Calculated properties

CsCl-type TaW | EAM (force field) | enthalpy of mixing ΔH_mix with respect to pure Im3̄m tungsten and Im3̄m tantalum 8.893 meV/atom